| compound | symmetry | method | remark | magnetic moment [μB per atom] |
|---|---|---|---|---|
| TiPt5Be4 | P4/mmm | DFT (r2SCAN) | - | 0.00 |
| BaSrYWO6 | P-1 | DFT (r2SCAN) | - | 0.10 |
| CaIn3 | Pm-3m | DFT (r2SCAN) | - | 0.00 |
| Mn6Si2B | P-62m | DFT (r2SCAN) | - | 1.96 |
| filled skutterudite CeFe4Sb12 | - | DFT (r2SCAN) | - | 0.00 |
| Th2NiP2 | P6_3/mmc | DFT (r2SCAN) | - | 0.00 |
| CuAlTe2 | I-42d | DFT (r2SCAN) | - | 0.00 |
| Y2NICl2 | C2/m | r2SCAN+rVV10 | - | 0.00 |
| Hf2AlSi2 | Pbam | DFT (r2SCAN) | - | 0.00 |
| CuZnP4O12 | C2/c | r2SCAN+U | - | 0.00 |
| Ba2La4CuPtO10 | Cmmm | r2SCAN+U+rVV10 | the magnetic order is undecided | 0.06 |
| Lu3Co11B4 | P6/mmm | DFT (r2SCAN) | the magnetic order is undecided | 0.59 |